At the r²SCAN level, Y16CuSe15S16 (P1) shows a magnetic moment of 0.00 Bohr magnetons per atom. At the r²SCAN level, TbDy (P-6m2) (remark: 4f moments left out; the magnetic order is undecided) shows a magnetic moment of 0.00 Bohr magnetons per atom.